PET-OMAD-S (machine-learned potential) run on monoclinic ordered Ge0.75Si1.25C (Pm), biaxially strained by -0.8% in the (100) plane finished: ΔE vs. the undeformed cell = 1.081 meV per atom, mean biaxial stress (tension positive) = -1.676 GPa
PET-OMAD-S (machine-learned potential) run on rhombohedral AuIn2 (R3m), +0.75% [0001] uniaxial strain finished: ΔE vs. the undeformed cell = 0.237 meV per atom, σ_uniaxial (tensile > 0) = 0.440 GPa